Computed values

Calculations on GaTaF6 in Fm-3m with r2SCAN yield a density of 3.26 g/cm³. With r2SCAN+U, we obtain for Ca1 Co1 F4 in I4$_{1}$/a (remark: elastically unstable) a density of 3.87 g/cm³. With r2SCAN+rVV10, we obtain for In2SnTe2 in C2/m (remark: elastically unstable) a density of 6.09 g/cm³. Calculations on Ba3 Fe1 S5 in Pnma with r2SCAN+rVV10 yield a density of 4.34 g/cm³. With r2SCAN, we obtain for Au2 P2 Sn1 in Cmcm a density of 9.25 g/cm³. With r2SCAN+rVV10, we obtain for K2 O1 Se2 Ti1 in C2/m (remark: elastically unstable) a density of 2.89 g/cm³. Calculations on Al1 La2 Ni1 O6 in C2/m with r2SCAN+U yield a density of 6.80 g/cm³. Calculations on orthorhombic La$_{2}$TiO$_{5}$ with r2SCAN yield a density of 5.44 g/cm³. Experimentally, La2TiO5 (Pnma) has a density of 5500 kg/m³. With r2SCAN, we obtain for Cr1 N4 Y2 in P2$_{1}$/m (remark: elastically unstable) a density of 5.09 g/cm³. With r2SCAN, we obtain for Cu1 F7 K3 in P4/mbm (remark: elastically unstable) a density of 3.16 g/cm³. With r2SCAN, we obtain for brannerite-type copper(II) metavanadate in C2/m (remark: elastically unstable) a density of 4.38 g/cm³. Calculations on Fe1 Pt2 in I4$_{1}$/amd with r2SCAN yield a density of 17.1 g/cm³. With r2SCAN, we obtain for HoWO4Cl in C2/m a density of 6.21 g/cm³. Calculations on Ba4 O12 Ti3 Zr1 in I4mm with r2SCAN yield a density of 6.06 g/cm³. Calculations on Ti5NbO12 in C2/m with r2SCAN+U yield a density of 4.51 g/cm³. With r2SCAN, we obtain for Au4 Bi1 Ge3 Sr2 in P$\bar{4}$m2 a density of 9.96 g/cm³. With r2SCAN, we obtain for Sm3Rh4Ge13 in Pm-3n a density of 8.18 g/cm³. With r2SCAN, we obtain for Rh4 Ti5 Zn1 in P4/mmm (remark: elastically unstable) a density of 8.02 g/cm³. With r2SCAN, we obtain for Cr5 Ge2 V1 in P$\bar{4}$m2 a density of 7.89 g/cm³. Calculations on CuSnO(AsO4) in C2/c with r2SCAN yield a density of 5.30 g/cm³. Calculations on As1 Ba3 Pd6 Sb2 in P$\bar{3}$m1 with r2SCAN+rVV10 yield a density of 7.37 g/cm³. Calculations on BiGa2BO6 in C2/c with r2SCAN yield a density of 6.26 g/cm³. Calculations on La3Pd4Sb4 in Immm with r2SCAN yield a density of 8.14 g/cm³. With r2SCAN, we obtain for Pt2SnS3 in P-3m1 a density of 8.57 g/cm³.